{"compound": "tetragonal Ga4Al2Sb3As3", "space_group": "P-4m2", "method": "evGW@r²SCAN", "calculated energy gap [eV]": 1.1}
{"compound": "monoclinic CsNaCdO2", "space_group": "C2/m", "method": "HSE06", "calculated energy gap [eV]": 2.7}